Calculated properties

RPBE//rev-vdW-DF2 predicts that the elementary step CH2CNC* + * → CHCNC* + H* on Ru(10-15) has a reaction barrier measured from the adsorbed reactant of 1.02 eV.